Calculated properties

HSE gives Rb₃S₂F in P6₃/m, #176 a calculated minimum direct band gap of 3.18 eV and a calculated band gap with SOC of 2.82 eV.
r²SCAN gives Ba₂CuInS₄ in P2₁/c, #14 a calculated minimum direct band gap of 1.47 eV.